Simulation summary

Formula; Symmetry; System; Theory; Remark; net magnetization [Bohr magnetons per atom]; experiment
face-centered cubic cobalt metal; -; (1 1 1)-oriented surface, 10.2 Å thick; DFT (LDA); -; 1.65; -
Sr2SbVO6; No. 38; -; DFT-r2SCAN; -; 0.08; -
B2 CoFe; No. 221; (1 1 0)-oriented surface, 7.9 Å thick; DFT-PBEsol; -; 2.22; -
RuCo2; No. 164; (0001)-oriented surface, 6.2 Å thick; DFT (LDA); -; 0.83; -
Fe4Ni; -; (100)-oriented film, roughly 12 Å in thickness, a {211} face of the cubic parent, outermost iron substituted with ruthenium; DFT-PBEsol; -; 1.58; -
LaCo4Ni; No. 65; -; DFT-PBEsol; -; 0.95; -
Bi2AlRuO6; No. 148; -; DFT-PBEsol; -; 0.10; -
trirutile cobalt(II) tantalate; -; -; DFT-PBEsol; -; 0.33; -
L12 Ni3Fe; No. 221; (1 1 1)-oriented surface, 10.2 Å thick; WC; -; 1.23; -
ScMn2AlC; No. 123; -; DFT-r2SCAN; -; 1.48; -
CoNiAl2; No. 139; (1 0 0)-oriented surface, 6.1 Å thick; DFT-PBE; -; 0.00; -
MnCo; No. 221; -; optB86b-vdW; -; 2.00; -
LiCrSSe; No. 160; (11-20)-oriented surface, 5.4 Å thick; DFT-r2SCAN; -; 0.75; -
MnAu2; No. 139; (0 0 1)-oriented surface, 8.7 Å thick; DFT-PBEsol; -; 1.46; -
MnPtS4; No. 10; 2D slab, 1-layer slab; DFT-PBE; -; 0.50; -
orthorhombic manganese monophosphide; No. 62; -; DFT-PBEsol; -; 0.69; saturation moment per atom 0.6 μB (B31, 2S per Mn from saturation magnetization)
FeCo5; No. 187; (11-20)-oriented surface, 7.4 Å thick; DFT-r2SCAN; -; 1.98; -
CoCrCl6; -; sheet; vdW-DF2; -; 0.38; -
GdPt3; -; (111) film, about 9 Å thick, with Zr for the outermost Gd; DFT-PBEsol; -; 0.89; -
VAsBr; No. 156; -; LDA (VWN); -; 0.00; -
MnCoNi2; No. 47; (1 1 0)-oriented surface, 5.9 Å thick; DFT (LDA); "not the ground state; doubtful"; 1.46; -
CdI2-type vanadium(IV) telluride; -; -; DFT-HSE06; -; 0.52; -
L10 MnGa; No. 123; (1 1 0)-oriented surface, 7.5 Å thick; PW91; -; 1.20; -
alpha-Sr2CrO4; I4/mmm; (001) surface, 12.5 Å film; DFT-r2SCAN; -; 0.29; -